Formula, Symmetry, Method, Result
C13H22O, P-1, HSE06, computed minimum direct band gap 6.16 eV; computed band gap including spin-orbit coupling 6.16 eV
AlKRb₂F₆, Fm-3m, HSE06, computed minimum direct band gap 8.91 eV; computed band gap including spin-orbit coupling 8.90 eV
Ni₃Sc₂Ge, P6₃/mmc, r²SCAN, (ρλ)_max (worst transport axis) 26.6 ×10⁻¹⁶ Ω m²
Co₈MoZr₃, R3m, r²SCAN, nearest-neighbour spacing d(Co–Co) 2.42 Å; distance between the nearest zirconium and cobalt atoms 2.76 Å; distance between the nearest molybdenum and cobalt atoms 2.81 Å
ZrKSe₂F, P2₁/m, r2SCAN+rVV10, per-atom electron population of the occupied F(2p) states 5.6; mean energy of the filled fluorine 2p states measured from the valence band edge -5.19 eV
CuMn₂Ti₃, P4/mmm, r²SCAN, magnetization M 0.30 μ_B/atom
TaZrSe₄, C2/m, r2SCAN+rVV10, modulus of elasticity in shear 27.6 GPa; modulus of elasticity 67.2 GPa; ν 0.22; theoretical density 6.87 g/cm3; incompressibility K 33.1 GPa; universal elastic anisotropy (A_U) 3.2
TaAmAlO₅, C2/c, HSE06, computed electronic band gap 1.32 eV
Gd5O4(TeO3)2I3, C2/m, r²SCAN, effective hole mass parallel to a 1.2 m_e; m_h* along b 4.5 m_e; m_h* (⊥ ab plane) 41 m_e
iron(II) sulfite (FeSO₃), R-3, r2SCAN+U, Fe-site V_zz 17.9 ×10²¹ V/m²; iron electric field gradient (EFG) asymmetry parameter 0.20; S-site V_zz -21.9 ×10²¹ V/m²; sulfur electric field gradient (EFG) asymmetry parameter 0.04; S quadrupolar coupling magnitude 36.7 MHz; highest zero-field quadrupole resonance frequency of the S nuclei 18.3 MHz
SnY₄Sb₂, I-42d, r2SCAN+rVV10, electronic density of states at the Fermi level N(E_F) 0.48 per eV per atom
Ga₂MoTi₅, P-4m2, r²SCAN, average atomic basin volume of titanium from Bader analysis 12.7 Å^3; average atomic basin volume of molybdenum from Bader analysis 21.9 Å^3; average atomic basin volume of gallium from Bader analysis 21.0 Å^3
RbVBP2O8(OH), P21/c, r2SCAN+U, distance between the nearest hydrogen and oxygen atoms 0.96 Å; distance between the nearest boron and oxygen atoms 1.46 Å; distance between the nearest phosphorus and oxygen atoms 1.52 Å; distance between the nearest vanadium and oxygen atoms 1.96 Å; distance between the nearest rubidium and oxygen atoms 2.95 Å
C12H20N4O12P4, P-1, r2SCAN+rVV10, elastic constant C11 47.5 GPa; elastic constant C12 16.2 GPa; elastic constant C13 26.9 GPa; elastic constant C22 33.8 GPa; elastic constant C23 17.0 GPa; elastic constant C33 33.6 GPa
Hg₂LiKF₈, P-1, r²SCAN, effective mass of electrons at an angle of 27° to [10−1] 18 m_e
IrCoMn₂, I-4m2, r²SCAN, B_0 157 GPa
C₁₅H₂₁NO₃, P2₁, HSE06, computed minimum direct band gap 4.24 eV; computed band gap including spin-orbit coupling 4.24 eV
TiCrIrGa, F-43m, r²SCAN, computed electronic band gap 0.00 eV
AlAu₆Ag, P4/mmm, r²SCAN, formation energy from the elements -0.13 eV per atom
Sn₃PdRh₅, P6₃/mcm, r²SCAN, "plasma frequency ω_p 2.91 eV; rms band velocity at the Fermi level 2.40 ×10⁵ m/s; figure of merit ρ_0λ 16.2 ×10⁻¹⁶ Ω m²; ħω_p,min 2.25 eV; Drude plasma energy (maximum over directions) 3.18 eV; product of resistivity and electron mean free path along the most favourable axis 14.6 ×10⁻¹⁶ Ω m²"
Sr2PdCuAl4, Amm2, r²SCAN, formation energy from the elements -0.49 eV per atom
Ac₂NTeF, I-4m2, r2SCAN+rVV10, mean net atomic charge of Ac from Bader analysis 2.05 e; mean net atomic charge of N from Bader analysis -1.86 e; mean net atomic charge of Te from Bader analysis -1.39 e; mean net atomic charge of F from Bader analysis -0.86 e
InZn₃AgS₅, P1, HSE06, computed minimum direct band gap 2.41 eV; computed band gap including spin-orbit coupling 2.41 eV
Zr₂HfSb₂, P4/mbm, r²SCAN, average interband dielectric loss factor ε″ over the 800–2500 nm band 38